{"compound": "O vacancy with added 2 H near the interface of SiO2 on Si0.75Ge0.25(001) strained to Si", "system": "located in Si0.75Ge0.25, interface 1 at a distance of 0.3 Å", "method": "HSE06", "remark": "one site in one model; shallow levels aren't counted", "stable charge state for E_F from E_V to E_C in Si0.75Ge0.25 [e]": 0.00}